First-principles data

We ran HSE06 hybrid DFT on trigonal Y2CH2 (#164) and found that its calculated band gap is 0.00 eV.